| Formula | Space group | System | Method | Remark | Result |
|---|---|---|---|---|---|
| CaV0.25Mo0.75O3 | Pnma | random alloy | r2SCAN+U | - | average magnitude of the local Mo spin moment (atomic spheres) 0.90 μ_B; average magnitude of the local V spin moment (atomic spheres) 1.08 μ_B |
| cubic Gd₂Sn₂O₇ | Fd3̄m | migration of the Gd vacancy, ion charge: 3, path: the easiest | HSE06 on a learned potential's paths | - | E_mig 2.79 eV |
| tetragonal AgCuGa₂Se₄ | I4̄ | antisite Cu on the Ag sublattice, in the growth that favours it most | r2SCAN with HSE06 band edges | - | formation energy with the Fermi level at midgap -0.03 eV |
| orthorhombic Zn₂Ni₁₁O₁₃ | Immm | (011) slab, outermost layer half a layer of O, subsurface Ni, O, Ni, O, Ni, O, Zn, O, Ni, O, Ni, O, Ni, O and Ni and, on the other side, outermost layer half a layer of O, subsurface Zn, O, Ni, O, Ni, O, Ni, O and Ni | r2SCAN+U | - | surface energy γ̄ (mean of top and bottom surfaces) 1.26 J/m2; height of occupied surface states above the valence-band maximum (VBM) 0.22 eV; unoccupied surface-state position below the conduction band edge 0.82 eV; mean tensile surface stress averaged over in-plane directions 2.9 N/m |
| gudmundite (FeSbS) | - | small electron polaron | DFT-r2SCAN | no self-trapped carrier was found | polaron stabilization energy 0.00 eV |
| monoclinic MgRuO₄ | P2/c | (010) slab, outermost layer 4 O, subsurface 2 Ru | DFT-r2SCAN | - | electron work function 6.4 eV |
| CrNb3S6 | P6322 | (10-10) surface, ending in half a plane of Nb2S4 over CrNb2S4 | DFT-r2SCAN | - | outward displacement of the outermost Nb atoms relative to the slab centre -0.26 angstrom |
| monoclinic YIrO₅ | C2/c | (100) slab, outermost layer O, subsurface O and YIrO | DFT-r2SCAN | - | outward displacement of the outermost O atoms relative to the slab centre -0.01 angstrom |
| 3R-Nb₂CS₂ | - | (0001) slab, outermost layer S, subsurface Nb | r2SCAN+rVV10 | - | energy per unit area to cleave the crystal 26.3 meV/Å^2; isotropic part of the surface stress tensor (positive for tension) 0.2 N/m |
| monoclinic Sr₂Zn₂As₃ | C2/m | Zn vacancy, site 4i at 0.46 0 0.19, in the growth that favours it most | r2SCAN with HSE06 band edges | further charges may be stable | formation energy E_f of the defect with charge -2 for a Fermi level at the top of the valence band 1.09 eV |
| BaAl(BO3)F2 | P-62c | V on Al's site | DFT-HSE06 | - | E(1+/2+) - E_VBM 1.30 eV; E_CBM - E(1+/2+) 7.00 eV; E(0/1+) - E_VBM 3.06 eV; E_CBM - E(0/1+) 5.24 eV; E(1−/0) - E_VBM 5.62 eV; E_CBM - E(1−/0) 2.68 eV |
| CaMn(HAsO4)2·2H2O | P-1 | - | DFT-HSE06 | - | calculated electronic band gap of a single layer 4.27 eV |
| clinopyroxene CaMgSi₂O₆ | - | (001) slab, outermost layer half a layer of O, subsurface O, from the bulk band edges | DFT-r2SCAN | - | ionization energy 7.5 eV |
| rock-salt YAs | Fm3̄m | (100) slab, outermost layer YAs, subsurface YAs | DFT-r2SCAN | - | isotropic part of the surface stress tensor (positive for tension) 1.4 N/m |
| tetragonal MgCdZn₂S₄ | I4̄2m | (110) slab, outermost layer MgCdS₂, subsurface Zn₂S₂, from the bulk band edges | DFT-HSE06 | - | ionization energy 6.6 eV |
| tetragonal BaPt₂S₃ | P4₁2₁2 | substitutional P impurity at the S site, site 4a at 0.74 0.74 0, in the growth that favours it most | r2SCAN with HSE06 band edges | - | formation energy with the Fermi level at midgap 0.20 eV |
| monoclinic Ga₇BN₈ | Cm | antisite Ga on the N sublattice, site 4b at 0.08 0.28 0.53, in the growth that favours it most | r2SCAN with HSE06 band edges | further charges may be stable | formation energy E_f of the defect with charge -2 for a Fermi level at the top of the valence band 10.90 eV |
| orthorhombic Co₃Ga₂Ge₂ | Immm | (011) slab, outermost layer Ga, subsurface Co | DFT-r2SCAN | - | isotropic part of the surface stress tensor (positive for tension) 3.1 N/m |
| LaF3 | P-3c1 | F migration by the vacancy mechanism, charge: -1, path: the easiest | HSE06 on a learned potential's paths | - | E_mig 0.07 eV |
| monoclinic ZrO2 | P21/c | Ca on Zr's site next to Ca on Zr's site | DFT-HSE06 | the host may rearrange around Ca_Zr–Ca_Zr(0); the host may rearrange around Ca_Zr(0) | binding energy of the complex ((Ca_Zr–Ca_Zr) (q = 0) from Ca_Zr (q = 0) + Ca_Zr (q = 0), > 0 is attractive) 0.28 eV |
| zinc-blende SiGe | F-43m | Sn on Ge's site next to interstitial F, an ordered alloy | DFT-r2SCAN | - | E(1−/1+) - E_VBM 0.17 eV |
| SrAgSF | P4/nmm | S vacancy, in the growth that favours it most | r2SCAN with HSE06 band edges | further charges may be stable; The perfect crystal gains by a distortion that a defect or a carrier set off in another calculation, so it is probably unstable at 0 K, and these numbers are for the undistorted form | formation energy with the Fermi level at midgap 1.79 eV |
| tetragonal La₄Si₂O₇Se₃ | I4₁/amd | La vacancy, site 16h at 0 0.01 0.33, in the growth that favours it most | r2SCAN with HSE06 band edges | further charges may be stable | formation energy E_f of the defect with charge +1 for a Fermi level at the top of the valence band 2.52 eV; formation energy E_f of the defect with charge -1 for a Fermi level at the top of the valence band 3.83 eV; formation energy E_f of the defect with charge -2 for a Fermi level at the top of the valence band 4.16 eV; formation energy E_f of the defect with charge -3 for a Fermi level at the top of the valence band 5.21 eV |
| α-Hg₃S₂Cl₂ | - | (100) slab, outermost layer Hg, subsurface 2 S, from the bulk band edges | r2SCAN+rVV10 | - | ionization energy 6.5 eV |